Compound & Space group & Functional & Remark & Maximum on-site magnetic moment [μ_B] & Js [T] & Magnitude of the spin polarisation of the Fermi-level density of states [%] & Energy of the lowest non-ferromagnetic order relative to the ferromagnetic state [meV per magnetic atom] \\
\hline
Ti2VTeSe4 & P-1 & r2SCAN+rVV10 & the magnetic order is undecided & 2.11 & 0.00 & 0.00 & -10 \\